Computed values

Compound  Case  Method  Absolute frequency of the imaginary mode [cm-1]  q<sub>Hirshfeld</sub> (first reactant fragment) [e]
gas-phase TS for protolytic formation of HfF<sub>2</sub>I<sub>2</sub> from HfFI<sub>3</sub> and HF with release of HI  on the S = 0 spin surface  ωB97X-D3(BJ)  682  0.07